DFT results

With r²SCAN, we obtain for Ti<sub>3</sub>N<sub>4</sub> in C2/m a hole mass (harmonic mean over directions) of 0.529 m_e.

Calculations on BiRuZrLi in F-43m with GGA-PBEsol yield a hole mass (harmonic mean over directions) of 0.634 m_e, a shear modulus (Hill average) of 58.48 GPa, a Young's modulus (Hill average) of 152.9 GPa, an elastic constant C11 of 189.4 GPa and an elastic constant C12 of 103.8 GPa.